Within ωB97X-D3(BJ), the reactant complex of the gas-phase ligand exchange Sc(MeCp)3 + Al(CH3)3 → Sc(MeCp)2(CH3) + Al(MeCp)(CH3)2 (singlet) is found to have an entropy at 298 K and 1 bar relative to the separated reactants of -179.0 J/(mol K) and a total Hirshfeld charge on the first reactant's atoms of 0.33 e.
Within ωB97X-D3(BJ), the initial complex formed between TaBr5 and PH3 in the gas phase before protolytic cleavage to Ta(PH2)Br4 and HBr (singlet) is found to have an entropy at 298 K and 1 bar relative to the separated reactants of -150.4 J/(mol K) and a total Hirshfeld charge on the first reactant's atoms of -0.24 e.
Within ωB97X-D3(BJ), the post-reaction complex of the ligand exchange WH3Cl3 + BH3 → WH4Cl2 + BH2Cl in the gas phase (singlet) is found to have an entropy at 298 K and 1 bar relative to the separated reactants of -142.4 J/(mol K), a W-B distance (additional bond between the two reactants) of 2.22 Å, a W-B Mayer bond order (additional bond between the two reactants) of 0.47, a W-H distance (additional bond between the two reactants) of 1.90 Å, a W-H Mayer bond order (additional bond between the two reactants) of 0.34 and a total Hirshfeld charge on the first reactant's atoms of -0.01 e.
the initial complex formed between TiBr4 and SiHCl in the gas phase en route to the insertion product Ti(SiHBrCl)Br3 (singlet) was studied in ωB97X-D3(BJ), where its entropy at 298 K and 1 bar relative to the separated reactants equals -153.0 J/(mol K), its Ti-H distance (additional bond between the two reactants) equals 1.90 Å, its Ti-H Mayer bond order (additional bond between the two reactants) equals 0.36 and its total Hirshfeld charge on the first reactant's atoms equals 0.06 e.
the precursor complex for gas-phase oxidative addition, Rh(Me-amd)(CO)2 + HBr → RhH(Me-amd)Br(CO)2 (singlet; Me-amd: N,N'-dimethylacetamidinate) was studied in ωB97X-D3(BJ), where its entropy at 298 K and 1 bar relative to the separated reactants equals -140.4 J/(mol K) and its total Hirshfeld charge on the first reactant's atoms equals 0.12 e.
Within ωB97X-D3(BJ), the reactant complex of the gas-phase reaction Al(CH3CH(CH3)O)(CH3)2 + SiF(OSiH3)3 → Al(CH3CH(CH3)O)(CH3)F + Si(CH3)(OSiH3)3 (singlet; second reactant: a molecular model of a fluoride; surface modeled: silica) is found to have an entropy at 298 K and 1 bar relative to the separated reactants of -231.0 J/(mol K), a Al-O distance (additional bond between the two reactants) of 1.89 Å, a Al-O Mayer bond order (additional bond between the two reactants) of 0.55, a O-Si distance (additional bond between the two reactants) of 1.91 Å, a O-Si Mayer bond order (additional bond between the two reactants) of 0.58 and a total Hirshfeld charge on the first reactant's atoms of 0.06 e.
Within ωB97X-D3(BJ), the reactant complex of the gas-phase ligand exchange In(CH3)3 + Si(CH3)3(N(CH3)2) → In(N(CH3)2)(CH3)2 + Si(CH3)4 (singlet) is found to have an entropy at 298 K and 1 bar relative to the separated reactants of -209.1 J/(mol K) and a total Hirshfeld charge on the first reactant's atoms of -0.25 e.
Within ωB97X-D3(BJ), an intermediate of the gas-phase abstraction Ta(CH3)3Cl2 + SiCl3 → Ta(CH3)3Cl + SiCl4 (doublet, with both the old and the new bonds, off the path) is found to have an entropy at 298 K and 1 bar relative to the separated reactants of -179.8 J/(mol K), a Ta-Si distance (additional bond between the two reactants) of 2.69 Å, a Ta-Si Mayer bond order (additional bond between the two reactants) of 0.55, a Ta-Cl distance (additional bond between the two reactants) of 3.15 Å, a Ta-Cl Mayer bond order (additional bond between the two reactants) of 0.17 and a total Hirshfeld charge on the first reactant's atoms of 0.00 e.
the initial complex formed between MoOCl4 and CH3CH2OH in the gas phase before protolytic cleavage to MoO(CH3CH2O)Cl3 and HCl (singlet) was studied in ωB97X-D3(BJ), where its entropy at 298 K and 1 bar relative to the separated reactants equals -153.8 J/(mol K) and its total Hirshfeld charge on the first reactant's atoms equals -0.14 e.
Within ωB97X-D3(BJ), the reactant complex of the gas-phase protolysis Co(EtCp)2 + HCOOH → Co(EtCp)(HCOO) + EtCpH (doublet; EtCpH: 1-ethylcyclopentadiene) is found to have an entropy at 298 K and 1 bar relative to the separated reactants of -145.2 J/(mol K), a total Hirshfeld charge on the first reactant's atoms of 0.05 e and a net spin population on the first reactant's atoms of 0.99.
Within ωB97X-D3(BJ), the initial complex formed between MoO(CH3O)3Cl and CH3OH in the gas phase before protolytic cleavage to MoO(CH3O)4 and HCl (singlet) is found to have an entropy at 298 K and 1 bar relative to the separated reactants of -167.7 J/(mol K) and a total Hirshfeld charge on the first reactant's atoms of -0.12 e.
Within ωB97X-D3(BJ), the product complex of the gas-phase ligand exchange Ga(CH3)3 + Al(N(CH3)2)3 → Ga(N(CH3)2)(CH3)2 + Al(N(CH3)2)2(CH3) (singlet) is found to have an entropy at 298 K and 1 bar relative to the separated reactants of -213.7 J/(mol K), a Ga-N distance (additional bond between the two reactants) of 2.03 Å, a Ga-N Mayer bond order (additional bond between the two reactants) of 0.58 and a total Hirshfeld charge on the first reactant's atoms of -0.14 e.